Calculated properties

dangling bond on a Si atom back-bonded to three Si, near the interface between SiO$_{2}$ and Si-strained Si$_{0.75}$Ge$_{0.25}$(001), 0.8 Å into the Si0.75Ge0.25 from interface 2, total charge 0, reaction: Si• + NH3 → Si-NH2 + H; r2SCAN meta-GGA (remark: one path at one site in one model; the bonds that change differ from those named; the released atom ends up bonded, not free; the products have a lower arrangement; only H's modes are counted; not checked against measurements); zero-point vibrational energy (ZPVE) correction to the forward barrier height, with H -0.243 eV; ΔE$_{ZPE}$‡ (forward, D) -0.172 eV; ΔZPE‡_rev (H) -0.084 eV; zero-point energy correction to the reverse barrier for deuterium -0.059 eV; ΔE$_{ZPE}$ (reaction, H) -0.159 eV; reaction ZPE change, products minus reactants, with D -0.112 eV
Si dangling bond back-bonded to two Si and one O near the HfO$_{2}$/Si(001) interface, 0.6 Å into the Si from interface 2, the lower (001) face of Si against HfO2, total charge +1, reaction: Si-H + H on an anion → bare Si + H2; r2SCAN meta-GGA (remark: one path at one site in one model; the reactants have a lower arrangement; only H's modes are counted, with one too many at the saddle; the same calculation in HSE06 missed its lab check); zero-point vibrational energy (ZPVE) correction to the forward barrier height, with H -0.135 eV; ΔE$_{ZPE}$‡ (forward, D) -0.096 eV; ΔZPE‡_rev (H) 0.014 eV; zero-point energy correction to the reverse barrier for deuterium 0.010 eV; ΔE$_{ZPE}$ (reaction, H) -0.149 eV; reaction ZPE change, products minus reactants, with D -0.105 eV
an O vacancy near the interface of amorphous HfO2 on amorphous Al2O3, 5.5 Å into the amorphous HfO2 from interface 1, total charge 0, reaction: the O vacancy + H2 → 2 H on its cations; r2SCAN meta-GGA (remark: one path at one site in one model; may include a change elsewhere in the stack; only H's modes are counted, with one too many at the saddle; not checked against measurements); zero-point vibrational energy (ZPVE) correction to the forward barrier height, with H -0.091 eV; ΔE$_{ZPE}$‡ (forward, D) -0.065 eV; ΔZPE‡_rev (H) -0.046 eV; zero-point energy correction to the reverse barrier for deuterium -0.033 eV; ΔE$_{ZPE}$ (reaction, H) -0.045 eV; reaction ZPE change, products minus reactants, with D -0.032 eV
a Si dangling bond (backed by two Si and one O) near the interface of SiO2 on Si(001), 1.2 Å into the Si from interface 1, total charge +1, reaction: Si-H → H in one of that atom's back bonds; r2SCAN meta-GGA (remark: one path at one site in one model; only H's modes are counted; the same calculation in HSE06 missed its lab check); zero-point vibrational energy (ZPVE) correction to the forward barrier height, with H -0.065 eV; ΔE$_{ZPE}$‡ (forward, D) -0.046 eV; ΔZPE‡_rev (H) -0.042 eV; zero-point energy correction to the reverse barrier for deuterium -0.030 eV; ΔE$_{ZPE}$ (reaction, H) -0.023 eV; reaction ZPE change, products minus reactants, with D -0.016 eV
O vacancy near the interface of amorphous HfO$_{2}$ on monolayer MoS$_{2}$, 6.1 Å into the amorphous HfO2 from interface 1, total charge +1, reaction: H in the O vacancy → the vacancy + H on a nearby anion; r2SCAN+rVV10 (remark: one path at one site in one model; only H's modes are counted, with one too many at the saddle; not checked against measurements); zero-point vibrational energy (ZPVE) correction to the forward barrier height, with H -0.028 eV; ΔE$_{ZPE}$‡ (forward, D) -0.020 eV; ΔZPE‡_rev (H) -0.133 eV; zero-point energy correction to the reverse barrier for deuterium -0.094 eV; ΔE$_{ZPE}$ (reaction, H) 0.105 eV; reaction ZPE change, products minus reactants, with D 0.074 eV
near-interfacial V_O in an amorphous HfO$_{2}$/InGaZn$_{4}$O$_{7}$ bilayer, both layers amorphous, 0.8 Å into the amorphous HfO2 from interface 2, total charge 0, reaction: the O vacancy + H2 → 2 H on its cations; r2SCAN meta-GGA (remark: one path at one site in one model; only H's modes are counted, with one too many at the saddle; not checked against measurements); zero-point vibrational energy (ZPVE) correction to the forward barrier height, with H -0.120 eV; ΔE$_{ZPE}$‡ (forward, D) -0.085 eV; ΔZPE‡_rev (H) -0.056 eV; zero-point energy correction to the reverse barrier for deuterium -0.040 eV; ΔE$_{ZPE}$ (reaction, H) -0.064 eV; reaction ZPE change, products minus reactants, with D -0.045 eV
V_O defect in the interface region of a-SiO$_{2}$ on a-InGaZnO$_{4}$, interface model 2, 0.5 Å into the amorphous InGaZnO4 from interface 2, total charge +2, reaction: H in the O vacancy + H on a nearby anion → the vacancy + H2; r2SCAN meta-GGA (remark: one path at one site in one model; an end point may not be fully relaxed; more than one step, with one saddle converged; only H's modes are counted; not checked against measurements); zero-point vibrational energy (ZPVE) correction to the forward barrier height, with H -0.163 eV; ΔE$_{ZPE}$‡ (forward, D) -0.116 eV; ΔZPE‡_rev (H) -0.001 eV; zero-point energy correction to the reverse barrier for deuterium -0.001 eV; ΔE$_{ZPE}$ (reaction, H) -0.162 eV; reaction ZPE change, products minus reactants, with D -0.115 eV
near-interfacial V_O in an amorphous Al$_{2}$O$_{3}$/In$_{3}$GaZn$_{2}$O$_{8}$ bilayer, both layers amorphous, 5.1 Å into the amorphous Al2O3 from interface 2, total charge 0, reaction: the O vacancy + H2 → 2 H on its cations; r2SCAN meta-GGA (remark: one path at one site in one model; only H's modes are counted; not checked against measurements); zero-point vibrational energy (ZPVE) correction to the forward barrier height, with H -0.052 eV; ΔE$_{ZPE}$‡ (forward, D) -0.037 eV; ΔZPE‡_rev (H) -0.105 eV; zero-point energy correction to the reverse barrier for deuterium -0.075 eV; ΔE$_{ZPE}$ (reaction, H) 0.054 eV; reaction ZPE change, products minus reactants, with D 0.038 eV
near-interface Si dangling bond with two C and one N back-bonds at nitrided SiO$_{2}$ on 4H-SiC(11-20), 0.6 Å into the 4H-SiC from interface 1, total charge 0, reaction: Si-H + H2O → Si-OH + H2; r2SCAN meta-GGA (remark: one path at one site in one model; only H's modes are counted; not checked against measurements); zero-point vibrational energy (ZPVE) correction to the forward barrier height, with H -0.153 eV; ΔE$_{ZPE}$‡ (forward, D) -0.108 eV; ΔZPE‡_rev (H) -0.034 eV; zero-point energy correction to the reverse barrier for deuterium -0.024 eV; ΔE$_{ZPE}$ (reaction, H) -0.119 eV; reaction ZPE change, products minus reactants, with D -0.084 eV
Si dangling bond (back-bonded to two Ge and one O) near the HfO$_{2}$/SiO$_{2}$/Si$_{0.75}$Ge$_{0.25}$(001) interface with Si$_{0.75}$Ge$_{0.25}$ strained to Si, 0.4 Å into the Si0.75Ge0.25 from interface 4, the lower (001) face of Si0.75Ge0.25 against SiO2, total charge 0, reaction: Si• + NH3 → Si-NH2 + H; r2SCAN meta-GGA (remark: one path at one site in one model; the bonds that change differ from those named; the end was held apart, and is no minimum; the released atom ends up bonded, not free; a doubtful saddle; no saddle lies above both ends; only H's modes are counted; not checked against measurements); zero-point vibrational energy (ZPVE) correction to the forward barrier height, with H -0.232 eV; ΔE$_{ZPE}$‡ (forward, D) -0.164 eV; ΔZPE‡_rev (H) 0.000 eV; zero-point energy correction to the reverse barrier for deuterium 0.000 eV; ΔE$_{ZPE}$ (reaction, H) -0.232 eV; reaction ZPE change, products minus reactants, with D -0.164 eV
near-interface Si dangling bond (back bonds: 2 Si, 1 O) in a HfO$_{2}$/SiO$_{2}$/Si(001) stack, 0.5 Å into the Si from interface 4, the lower (001) face of Si against SiO2, total charge 0, reaction: among the atoms of Si-H + HF, a step that breaks Si-H, O-H and Hf-F and forms Si-F, Hf-H and H-H; r2SCAN meta-GGA (remark: one path at one site in one model; a more direct path may be much lower; the start differs between HSE06 and r2SCAN; only H's modes are counted; not checked against measurements); zero-point vibrational energy (ZPVE) correction to the forward barrier height, with H -0.141 eV; ΔE$_{ZPE}$‡ (forward, D) -0.100 eV; ΔZPE‡_rev (H) -0.018 eV; zero-point energy correction to the reverse barrier for deuterium -0.013 eV; ΔE$_{ZPE}$ (reaction, H) -0.123 eV; reaction ZPE change, products minus reactants, with D -0.087 eV
a Ge dangling bond (backed by three Ge) near the interface of GeO2 on Ge(001), 1.5 Å into the Ge from interface 2, total charge +1, reaction: Ge-H → bare Ge + H in a nearby bond; r2SCAN meta-GGA (remark: one path at one site in one model; more than one step, with one saddle converged; the products have a lower arrangement; a carrier stays in the bands, so the reacting atoms have another charge; only H's modes are counted; not checked against measurements); zero-point vibrational energy (ZPVE) correction to the forward barrier height, with H -0.069 eV; ΔE$_{ZPE}$‡ (forward, D) -0.049 eV; ΔZPE‡_rev (H) -0.027 eV; zero-point energy correction to the reverse barrier for deuterium -0.019 eV; ΔE$_{ZPE}$ (reaction, H) -0.042 eV; reaction ZPE change, products minus reactants, with D -0.030 eV
near-interfacial V_O in an amorphous HfO$_{2}$/In$_{3}$GaZn$_{2}$O$_{8}$ bilayer, both layers amorphous, 0.0 Å into the amorphous HfO2 from interface 2, total charge +1, reaction: H in the O vacancy → the vacancy + H on a nearby anion; r2SCAN meta-GGA (remark: one path at one site in one model; the reactants have a lower arrangement; the products have a lower arrangement; only H's modes are counted; not checked against measurements); zero-point vibrational energy (ZPVE) correction to the forward barrier height, with H -0.056 eV; ΔE$_{ZPE}$‡ (forward, D) -0.039 eV; ΔZPE‡_rev (H) -0.147 eV; zero-point energy correction to the reverse barrier for deuterium -0.104 eV; ΔE$_{ZPE}$ (reaction, H) 0.092 eV; reaction ZPE change, products minus reactants, with D 0.065 eV
an O vacancy near the interface of amorphous Al2O3 on amorphous InGaZnO4, 2.0 Å into the amorphous Al2O3 from interface 2, total charge +1, reaction: H in the O vacancy → the vacancy + H on a nearby anion; r2SCAN meta-GGA (remark: one path at one site in one model; an end point may not be fully relaxed; only H's modes are counted; not checked against measurements); zero-point vibrational energy (ZPVE) correction to the forward barrier height, with H -0.041 eV; ΔE$_{ZPE}$‡ (forward, D) -0.029 eV; ΔZPE‡_rev (H) -0.158 eV; zero-point energy correction to the reverse barrier for deuterium -0.111 eV; ΔE$_{ZPE}$ (reaction, H) 0.116 eV; reaction ZPE change, products minus reactants, with D 0.082 eV
regular O site near the interface between amorphous InGaZnO$_{4}$ and amorphous HfO$_{2}$ on top of it, 1.8 Å into the amorphous HfO2 from interface 1, total charge +1, reaction: O-H → H on another O, sought towards the channel's middle; r2SCAN meta-GGA (remark: one path at one site in one model; only H's modes are counted; not checked against measurements); zero-point vibrational energy (ZPVE) correction to the forward barrier height, with H -0.145 eV; ΔE$_{ZPE}$‡ (forward, D) -0.102 eV; ΔZPE‡_rev (H) -0.146 eV; zero-point energy correction to the reverse barrier for deuterium -0.104 eV; ΔE$_{ZPE}$ (reaction, H) 0.002 eV; reaction ZPE change, products minus reactants, with D 0.001 eV
Si dangling bond back-bonded to three N atoms near the interface of Si$_{3}$N$_{4}$ on the polar faces of GaN, 1.0 Å into the amorphous Si3N4 from interface 2, the N face, (000-1), of GaN against Si3N4, total charge 0, reaction: Si-H + HF → Si-F + H2; r2SCAN meta-GGA (remark: one path at one site in one model; only H's modes are counted; not checked against measurements); zero-point vibrational energy (ZPVE) correction to the forward barrier height, with H -0.087 eV; ΔE$_{ZPE}$‡ (forward, D) -0.062 eV; ΔZPE‡_rev (H) -0.033 eV; zero-point energy correction to the reverse barrier for deuterium -0.023 eV; ΔE$_{ZPE}$ (reaction, H) -0.055 eV; reaction ZPE change, products minus reactants, with D -0.039 eV